α-cristobalite SiO2(101) with a single-silanol density of 4.9 nm⁻², reaction O-SiH2(NHtBu)* + MeOH → O-SiH2(OMe)* + tBuNH2 (co-reactant's ligand exchange; following O-H* + SiH2(NHtBu)2 → O-SiH2(NHtBu)* + tBuNH2; the grafted Si is bonded to one O of the surface), 1.63 nm² cell
functional: rev-vdW-DF2//r2SCAN+rVV10
remark: not checked against measurements
energy change on reactant adsorption (adsorbed minus separated): -0.81 eV
ΔE from infinitely separated reactants to infinitely separated products: -0.11 eV
final-state energy with the by-product desorbed, referenced to the isolated reactants (best site found): -0.24 eV